We ran r2SCAN+rVV10 on HCl on AlN(10-10) with every surface Al bonded to one F and every surface N bonded to one H (coverage 1.08 × 10¹⁴ cm⁻², molecular state) (remark: not checked against measurements) and found that its adsorption energy (negative if bound) is -0.44 eV.
When HNEtMe adsorbed on hydroxylated monoclinic ZrO2(-111), with 4.5 bridging OH per nm² (coverage 0.75 × 10¹⁴ cm⁻², molecular state) is calculated with rev-vdW-DF2//r2SCAN+rVV10 (remark: not checked against measurements), the adsorption energy (negative if bound) is -1.20 eV.
When dicobalt hexacarbonyl tert-butylacetylene adsorbed on bare Si(100), with buckled dimers (p(2×2)) (coverage 0.42 × 10¹⁴ cm⁻², molecular state) is calculated with ωB97M-V//r2SCAN+rVV10 (remark: the same calculation in r2SCAN+rVV10 missed its lab check; partly dissociated, with a bond stretched by over 18%), the adsorption energy (negative if bound) is -2.49 eV.
When adsorbed O3 on Rh(111) with preadsorbed O at 6.0 atoms/nm² (1.01 nm² surface supercell) is calculated with rev-vdW-DF2 (remark: this method missed its lab check on clean surfaces; an adsorbed state may be short-lived; it may split as it lands), the adsorption energy (negative if bound) is -2.25 eV.
We ran rev-vdW-DF2 on NH2 adsorbed on bare Ta(110) (coverage 0.81 per nm², intact) (remark: the same calculation in r2SCAN+rVV10 missed its lab check) and found that its adsorption energy (negative if bound) is -3.97 eV.
We ran rev-vdW-DF2//r2SCAN+rVV10 on O3 adsorbed on bare In0.5Ga0.5As(110) (coverage 0.69 per nm², intact) (remark: the same calculation in r2SCAN+rVV10 missed its lab check; the alloy is an ordered stand-in; at best metastable, as a reacted form is lower in r2SCAN+rVV10) and found that its adsorption energy (negative if bound) is -2.15 eV.
When Al(CH3)2F/Mo(110) is calculated with RPBE//rev-vdW-DF2 (remark: the same calculation in rev-vdW-DF2 missed its lab check; a pose with a barely broken bond is lower; some starts fell apart, so it may be short-lived), the adsorption energy (negative if bound) is -0.82 eV and the formation energy (against Al(s), CH4(g), HF(g) and H2(g)) is -0.78 eV.
We ran HSE06-D3//r2SCAN+rVV10 on SiMe4 adsorbed on β-Si3N4(0001) with 6.0 NH2 and 6.0 NH per nm² (coverage 0.67 × 10¹⁴ cm⁻², molecular state) (remark: not checked against measurements) and found that its adsorption energy (negative if bound) is -0.48 eV.
We ran ωB97M-V//r2SCAN+rVV10 on PH3 adsorbed on aminated monoclinic HfO2(001), with 3.8 bridging NH2 and 3.8 bridging OH per nm² (coverage 0.95 per nm², intact) (remark: not checked against measurements; the surface is metastable, as it has a lower form) and found that its adsorption energy (negative if bound) is -0.52 eV.
When Hf(NMe2)4 adsorbed on amorphous Si2N2O with 1.7 NH2, 3.4 OH and 3.4 NH per nm² (coverage 0.85 per nm², intact) is calculated with RPBE-D3//r2SCAN+rVV10 (remark: not checked against measurements; one small patch, and a learned potential made the glass; the surface is metastable, as it has a lower form), the adsorption energy (negative if bound) is -1.27 eV.
We ran HSE06-D3//r2SCAN+rVV10 on SiMe3(NHSiMe3) adsorbed on a free monolayer of MoS2 (coverage 0.72 × 10¹⁴ cm⁻², molecular state) (remark: not checked against measurements) and found that its adsorption energy (negative if bound) is -0.85 eV.
When hexane adsorbed on α-cristobalite SiO2(101) with 4.9 single silanols per nm² (coverage 0.61 × 10¹⁴ cm⁻², molecular state) is calculated with RPBE-D3//r2SCAN+rVV10 (remark: the same calculation in r2SCAN+rVV10 missed its lab check), the adsorption energy (negative if bound) is -0.45 eV.
We ran rev-vdW-DF2 on cod adsorbed on Si-terminated PtSi(011) (axes b < a < c) (cod: 1,5-cyclooctadiene) (remark: this method missed its lab check) and found that its adsorption energy (negative if bound) is -1.95 eV and its formation energy (against CH4(g) and H2(g)) is 6.23 eV.
When iPrOH adsorbed on fluorinated β-Ga2O3(010), with 2.9 terminal F and 8.7 bridging F per nm² (coverage 0.73 × 10¹⁴ cm⁻², molecular state) is calculated with RPBE-D3//r2SCAN+rVV10 (remark: not checked against measurements; the surface is metastable, as it has a lower form; a bond of the surface opens), the adsorption energy (negative if bound) is -1.51 eV.
We ran rev-vdW-DF2 on SiH(NMe2)3 adsorbed on bare Ni(111) (coverage 1.20 per nm², intact) (remark: the same calculation in r2SCAN+rVV10 missed its lab check; at best metastable, as a reacted form is lower in r2SCAN+rVV10) and found that its adsorption energy (negative if bound) is -1.25 eV.
We ran vdW-DF2 on XeF2 on a (2×2)-O overlayer at fcc hollows on Ir(111), θ_O = 1/4 ML (coverage 0.98 × 10¹⁴ cm⁻², molecular state) (remark: not checked against measurements; at best metastable, as a reacted form is lower in r2SCAN+rVV10) and found that its adsorption energy (negative if bound) is -0.31 eV.